Computed values

| formula | case | functional | remark | ⁷¹Ga quadrupole coupling C_Q (eQV_zz/h) [MHz] |
|---|---|---|---|---|
| underdense amorphous InGaZnO₄ of density 4.75 g/cm³ | Ga atom (bonded to 4 O; 3.24 Å from the defect) at an O vacancy holding one H (charge +1; as H on metal; the missing O was bonded to 2 In, 1 Ga and 1 Zn; nearest metals Zn at 2.1 Å, Ga at 2.2 Å, In at 2.6 Å, In at 2.7 Å and Ga at 3.3 Å) | HSE06 on r²SCAN geometries | such values missed their lab check; a learned potential made the glass | -18.7 |